Computed values

rev-vdW-DF2 run on the reaction SiHBr* → SiH* + Br* on W(110) (remark: not checked against measurements) finished: ΔE of reaction with adsorbates at infinite separation = -1.03 eV